{"compound": "SiCl₄* ⟶ SiCl₃* + Cl* dissociation on the mixed Ru/Si-terminated (110) facet of RuSi (CsCl type)", "method": "RPBE//rev-vdW-DF2", "remark": "not checked against measurements", "ΔE of reaction with adsorbates at infinite separation [eV]": -0.61}
{"compound": "CH₂C* → CHC* + H* on Ru(10-15)", "method": "r2SCAN+rVV10//rev-vdW-DF2", "remark": "not checked against measurements", "ΔE of reaction with adsorbates at infinite separation [eV]": -0.56}
{"compound": "BH₂* → BH* + H* on Ni(111)", "method": "optB88-vdW//rev-vdW-DF2", "remark": "not checked against measurements", "ΔE of reaction with adsorbates at infinite separation [eV]": -0.21}
{"compound": "amorphous Ta2O5 with 4.7 OH per nm²", "system": "reaction O-H* + HfCp2Me2 → O-Hf(C5H5)Me2* + CpH (HfCp2Me2 = bis(cyclopentadienyl)dimethylhafnium), 1.27 nm² cell", "method": "ωB97M-V//r2SCAN+rVV10", "remark": "not checked against measurements; one patch of a glass that a learned potential made; the slab has a lower form", "reaction energy before product desorption, relative to the separated reactants [eV]": -1.28, "reaction energy between isolated reactants and isolated products [eV]": -0.48, "ΔE, separated reactants → separated products, annealed surface [eV]": -0.67, "gaseous product desorption energy [eV]": 0.79}
{"compound": "surface reaction CH₃NC(CH₃)(O)NCH₃_ads → CH₃NC(CH₃)O_ads + CH₃N_ads over Ir(111)", "method": "rev-vdW-DF2", "remark": "not checked against measurements", "ΔE of reaction with adsorbates at infinite separation [eV]": -1.72}
{"compound": "*CHCHN → *C₂H₂ + *N on NiSi₂(111) (Si-terminated)", "method": "optB88-vdW//rev-vdW-DF2", "remark": "not checked against measurements", "ΔE of reaction with adsorbates at infinite separation [eV]": 1.03}
{"compound": "bond scission of adsorbed SiH₂OH that gives SiH₂* and OH* on Si-terminated WSi₂(112) with the tetragonal crystal structure", "method": "rev-vdW-DF2", "remark": "not checked against measurements", "ΔE of reaction with adsorbates at infinite separation [eV]": -0.37}
{"compound": "a-HfO₂ (6.7 OH/nm²)", "system": "reaction [C2H2N3]* + Hf(NMe2)4 → NMe2* + [C2H2N3]Hf(NMe2)3* (Hf(NMe2)4 = tetrakis(dimethylamido)hafnium) at a full inhibitor layer of 1,2,4-triazole (bound by triazole + OH* → C2H2N3* + H2O; 4.2 per nm²), 1.19 nm² cell", "method": "rev-vdW-DF2//r2SCAN+rVV10", "remark": "not checked against measurements; one patch of a glass that a learned potential made", "reaction energy before product desorption, relative to the separated reactants [eV]": -0.83}
{"compound": "surface dissociation step TiBr₂* + * → TiBr* + Br* on N/Ti-terminated TiN(100)", "method": "optB88-vdW//rev-vdW-DF2", "remark": "this method puts whole depositions too far uphill", "ΔE of reaction with adsorbates at infinite separation [eV]": 1.32}
{"compound": "the reaction SiBr3Cl* → SiBr3* + Cl* on Si-terminated TiSi(210) (axes b < c < a)", "method": "rev-vdW-DF2", "remark": "not checked against measurements", "ΔE of reaction with adsorbates at infinite separation [eV]": -1.92}
{"compound": "the reaction Rh(CH2CHCH2)(CO)* → Rh(CO)* + CH2CHCH2* on Rh(211)", "method": "optB88-vdW//rev-vdW-DF2", "remark": "this method puts whole depositions too far uphill", "ΔE of reaction with adsorbates at infinite separation [eV]": -0.15}
{"compound": "Si(100)-(2×1) surface with every surface dimer terminated by one Cl per atom", "system": "etch step (*Ge)SiCl3 + *Ge-Cl → *Ge-*Ge + SiCl4(g) (SiCl4 leaving, with a neighbour's Cl; once the site has reacted with 2 Cl2; Ge in place of three of the site's Si neighbours), 1.18 nm² cell", "method": "r2SCAN+rVV10", "remark": "not checked against measurements; includes the strain of a crowded layer; other bonds change too", "reaction energy excluding product desorption [eV]": -1.22}
{"compound": "NH₂NH* → NH₂N* + H* on Cu(111)", "method": "r2SCAN+rVV10//rev-vdW-DF2", "remark": "not checked against measurements", "ΔE of reaction with adsorbates at infinite separation [eV]": 0.63}
{"compound": "Si-rich hydrogenated amorphous silicon nitride (a-SiN:H, 13 at.% H, Si₅₂N₅₆H₁₆ supercell)", "system": "reaction Si-H + HF → Si-F + H2 of one molecule with one Si-H bond, at one 1.47 Å bond picked for a low transition state, with the attacked Si bonded to 1 H and 3 N, and the leaving H to 1 Si", "method": "r2SCAN on r2SCAN+rVV10 geometries", "remark": "the same calculation in r2SCAN+rVV10 missed its lab check on reaction energies; the glass is a bond-switching model", "reaction energy ΔE (from the isolated molecule and bare glass, byproduct released as gas, negative if favorable) [eV]": -1.39}
{"compound": "surface reaction Ti(N(CH₃)₂)2Cl₂(ads) + Al(CH₃)₂(ads) → Ti(N(CH₃)₂)2Cl(ads) + Al(CH₃)₂Cl(ads) on aluminum-terminated Al₃Ti(110)", "method": "RPBE//rev-vdW-DF2", "remark": "this method puts whole depositions too far uphill; an adsorbate has partly split", "ΔE of reaction with adsorbates at infinite separation [eV]": 0.01}
{"compound": "the reaction SiH2* → SiH* + H* on Si/Ti-terminated C54-TiSi2(131) (axes a < b < c)", "method": "rev-vdW-DF2", "remark": "not checked against measurements", "ΔE of reaction with adsorbates at infinite separation [eV]": 0.02}
{"compound": "HCOOH* → COOH* + H* on Mo(110) precovered with 7.1 F/nm²", "system": "1.12 nm² cell", "method": "optB88-vdW//rev-vdW-DF2", "remark": "not checked against measurements; the layer rearranges into a higher form than its reference, and a lower one may exist", "ΔE of reaction with adsorbates at infinite separation [eV]": -0.13}
{"compound": "the reaction SiHCl2* → SiCl2* + H* on Si-terminated ZrSi2(021) (axes c < a < b)", "method": "r2SCAN+rVV10//rev-vdW-DF2", "remark": "not checked against measurements", "ΔE of reaction with adsorbates at infinite separation [eV]": -0.45}
{"compound": "amorphous TiO2 with 4.1 OH per nm²", "system": "reaction O-H* + MoO2Cl2 → O-MoO2Cl* + HCl at a full inhibitor layer of butylphosphonic acid (bound by BuPO3H2 + OH* → PC4H10O3* + H2O; 3.4 per nm²), 1.46 nm² cell", "method": "rev-vdW-DF2//r2SCAN+rVV10", "remark": "not checked against measurements; one patch of a glass that a learned potential made; the separated products may be too high", "reaction energy between isolated reactants and isolated products [eV]": 1.96}
{"compound": "decomposition of the PF adsorbate to F and P adatoms on silicon-terminated tetragonal MoSi₂(112)", "method": "r2SCAN+rVV10//rev-vdW-DF2", "remark": "not checked against measurements; the surface itself rearranges", "ΔE of reaction with adsorbates at infinite separation [eV]": -2.03}
{"compound": "reaction Al(N(CH3)2)(acac)* → Al(acac)* + N(CH3)2* on Al-terminated RuAl(100)", "system": "acac: acetylacetonate", "method": "optB88-vdW//rev-vdW-DF2", "remark": "this method puts whole depositions too far uphill", "ΔE of reaction with adsorbates at infinite separation [eV]": 0.87}
{"compound": "clean W(110)", "system": "reaction pyridine → C5H4N* + H* (by C-H scission), 1.13 nm² cell", "method": "RPBE//r2SCAN+rVV10", "remark": "not checked against measurements", "reaction energy before product desorption, relative to the separated reactants [eV]": -1.51}
{"compound": "dissociation of SiH₃OC(CH₃)(CHC(CH₃)(O))* into acac* and SiH₃* on Si-terminated IrSi(011) (b < a < c setting)", "system": "acac: acetylacetonate", "method": "optB88-vdW//rev-vdW-DF2", "remark": "not checked against measurements; a lower, chelated state may have been missed", "ΔE of reaction with adsorbates at infinite separation [eV]": -1.07}
{"compound": "the reaction Al(N(CH3)2)(Cp)* → Al(N(CH3)2)* + (Cp)* on Al-terminated θ-CuAl2(001)", "method": "RPBE//rev-vdW-DF2", "remark": "this method puts whole depositions too far uphill", "ΔE of reaction with adsorbates at infinite separation [eV]": 0.21}
{"compound": "Si₀.₅Ge₀.₅(100)-(2×1) with its dimer atoms each bearing one H", "system": "etch step H(g) → H (on its neighbour Ge), with the surface's Ge-Ge parted (the first reaction of H• near the Ge-Ge back bond of (*Ge)2GeH2; once the site has reacted with 1 H2), 1.22 nm² cell", "method": "HSE06-D3(BJ)//r2SCAN+rVV10", "remark": "not checked against measurements; one random arrangement of the alloy", "reaction energy relative to the separated reactants [eV]": -0.78}
{"compound": "β-Si₃N₄(0001) substrate with reactive-site densities of 6.0 NH₂/nm² and 6.0 NH/nm²", "system": "reaction N-H* + Si(nPr)Cl3 → N-Si(nPr)Cl2* + HCl (first ligand exchange), 1.50 nm² cell", "method": "HSE06-D3(BJ)//r2SCAN+rVV10", "remark": "not checked against measurements; other bonds change too", "energy of the separated products relative to the separated reactants [eV]": -0.34, "ΔE_rxn from the separated reactants to the adsorbed products, prior to desorption [eV]": -1.44, "ΔE_des of the gaseous product [eV]": 1.10}
{"compound": "the reaction CNH2* → NH2* + C* on Al/Ni-terminated NiAl(110)", "method": "r2SCAN+rVV10//rev-vdW-DF2", "remark": "not checked against measurements", "ΔE of reaction with adsorbates at infinite separation [eV]": -0.37}
{"compound": "amorphous Al2O3 with 7.2 OH per nm²", "system": "reaction B2H6 → B2H6* (in which its B-H bond parts), 1.11 nm² cell", "method": "rev-vdW-DF2//r2SCAN+rVV10", "remark": "not checked against measurements; one patch of a glass that a learned potential made; other bonds change too; the slab has a lower form", "reaction energy before product desorption, relative to the separated reactants [eV]": -0.90}
{"compound": "Si(001) 2×1 surface, H-terminated away from the reaction site, with one Ga atom immediately beneath the site", "system": "reaction Cl* + H* → HCl(g) (recombinative desorption) at neighbouring atoms of two dimers in one row (Si-Cl and Si-H), 2.36 nm² cell", "method": "r2SCAN+rVV10", "remark": "not checked against measurements", "energy of reaction to the separated products [eV]": 2.41}
{"compound": "the reaction IrF6* + AlCl3* → IrF5* + AlCl3F* on Al/Ir-terminated IrAl(110)", "method": "r2SCAN+rVV10//rev-vdW-DF2", "remark": "this method puts whole depositions too far uphill; the surface itself rearranges", "ΔE of reaction with adsorbates at infinite separation [eV]": -2.38}
{"compound": "wurtzite CoO(0001) with 5.7 bridging OH per nm² (a model of cobalt's native oxide)", "system": "reaction [C2H3O2]* + MoO2Cl2 → Cl* + [C2H3O2]MoO2Cl* at a full inhibitor layer of acetic acid (bound by AcOH + OH* → C2H3O2* + H2O; 5.7 per nm²), 1.40 nm² cell", "method": "optB88-vdW//r2SCAN+rVV10", "remark": "not checked against measurements; in the adsorbed product the ligand only bridges to the surface; this method nearly closes the oxide's gap", "reaction energy before product desorption, relative to the separated reactants [eV]": -0.84}
{"compound": "surface dissociation step SiH₂* + * → SiH* + H* on Co/Si-terminated CoSi(100)", "method": "r2SCAN+rVV10//rev-vdW-DF2", "remark": "not checked against measurements; the slab's lower magnetic state isn't used", "ΔE of reaction with adsorbates at infinite separation [eV]": 0.40}